Calculated properties

[HSE06 hybrid DFT] monoclinic zirconium oxide (No. 14), pair made of Zr-site Si and the O vacancy (SiZr–VO), charge +1, spin 1/2, on the O site with 3 Zr at a mean 2.09 Å, about C1 symmetry, nucleus: O with 1 Si at 1.70 Å and 3 Zr at 2.22 to 2.64 Å, 3.85 Å from the atom with the most spin (remark: this charge is never the stable one): ¹⁷O A-tensor eigenvalue of smallest magnitude = -6.66 MHz, ¹⁷O HFC principal value Aii (second largest in magnitude) = -7.02 MHz, largest-magnitude principal value of the ¹⁷O hyperfine tensor = -17.3 MHz, core-polarization contribution to the ¹⁷O isotropic hyperfine coupling constant = 1.99 MHz
[HSE06 hybrid DFT] ordered Hf0.5Zr0.5O2 (No. 7), pair made of Hf-site La and Zr-site La (LaHf–LaZr), polar orthorhombic phase, Hf and Zr in alternate (001) planes, charge -1, spin 1/2, about C1 symmetry, nucleus: O with 2 Hf at 2.14 to 2.21 Å, 1 O at 2.26 Å and 1 Zr at 2.26 Å, with the most spin (remark: this charge is never the stable one; the defect's images may have set the spin's place): ¹⁷O A-tensor eigenvalue of smallest magnitude = 27.2 MHz, ¹⁷O HFC principal value Aii (second largest in magnitude) = 28.6 MHz, largest-magnitude principal value of the ¹⁷O hyperfine tensor = -237 MHz, core-polarization contribution to the ¹⁷O isotropic hyperfine coupling constant = 76.0 MHz
[HSE06 hybrid DFT] sapphire (aluminium oxide), pair made of O-site C and Al-site Zr (CO–ZrAl), charge 0, spin 1/2, about C1 symmetry, nucleus: O with 3 Al at 1.84 to 1.98 Å and 1 Zr at 2.08 Å, 4.05 Å from the atom with the most spin: ¹⁷O A-tensor eigenvalue of smallest magnitude = -12.4 MHz, ¹⁷O HFC principal value Aii (second largest in magnitude) = -12.5 MHz, largest-magnitude principal value of the ¹⁷O hyperfine tensor = -27.1 MHz, core-polarization contribution to the ¹⁷O isotropic hyperfine coupling constant = 3.71 MHz